DFT results

When Ag_La in cubic La2O3 (on the 24d site with 6 O neighbours at a mean 2.45 Å, in the growth that favours it most, with chemical potentials relative to the elements of 0 eV for Ag and -7.53 eV for La) is calculated with r²SCAN with HSE06 band edges (remark: not checked against measurements), the ΔH_f (E_F = E_VBM + E_g/2) is 1.40 eV.
When K_Hf in HfZrO4 [P21] (an ordered alloy, in the growth that favours it most, with chemical potentials relative to the elements of -2.19 eV for K and -9.21 eV for Hf) is calculated with r²SCAN with HSE06 band edges (remark: not checked against measurements), the ΔH_f (E_F = E_VBM + E_g/2) is 1.37 eV.
When K on Si's site in HfSiO4 [I41/amd] (with the pure elements as reservoirs) is calculated with HSE06 (remark: not checked against measurements), the ΔH_f (E_F = E_VBM + E_g/2) is 11.12 eV, the q minimizing the formation energy E_f(q) at E_F = E_g/2 above the VBM is -3 e, the E_f(q = +3, E_F = E_VBM) is 8.29 eV, the E_f(q = +2, E_F = E_VBM) is 9.18 eV, the E_f(q = +1, E_F = E_VBM) is 10.52 eV and the E_f(q = 0, E_F = E_VBM) is 12.93 eV.
We ran rev-vdW-DF2 with HSE06 band edges on W_Al in Al8SbAs7 [F-43m] (an ordered alloy, on the 16e site with 3 As + 1 Sb neighbours at a mean 2.49 Å, with the pure elements as reservoirs) (remark: not checked against measurements) and found that its ΔH_f (E_F = E_VBM + E_g/2) is 3.90 eV and its q minimizing the formation energy E_f(q) at E_F = E_g/2 above the VBM is 1 e.
When Au on Ti's site in cubic SrTiO3 [Pm-3m] (with the pure elements as reservoirs) is calculated with r²SCAN with HSE06 band edges (remark: not checked against measurements), the ΔH_f (E_F = E_VBM + E_g/2) is 11.21 eV and the q minimizing the formation energy E_f(q) at E_F = E_g/2 above the VBM is 1 e.
We ran HSE06 on Sr_Mg in MgAl2O4 spinel [Fd-3m] (with the pure elements as reservoirs) (remark: not checked against measurements) and found that its ΔH_f (E_F = E_VBM + E_g/2) is 2.21 eV, its q minimizing the formation energy E_f(q) at E_F = E_g/2 above the VBM is 0.00 e, its E_f(q = +2, E_F = E_VBM) is 1.51 eV, its E_f(q = +1, E_F = E_VBM) is 1.78 eV and its E_f(q = 0, E_F = E_VBM) is 2.21 eV.
When Ni_i in Al2SbAs [P-4m2] (an ordered alloy, with the pure elements as reservoirs) is calculated with HSE06 (remark: a lower state may be missing; a hybrid suits this metal reservoir poorly; not checked against measurements), the ΔH_f (E_F = E_VBM + E_g/2) is 0.89 eV, the q minimizing the formation energy E_f(q) at E_F = E_g/2 above the VBM is 0.00 e, the E_f(q = +1, E_F = E_VBM) is 0.42 eV and the E_f(q = 0, E_F = E_VBM) is 0.89 eV.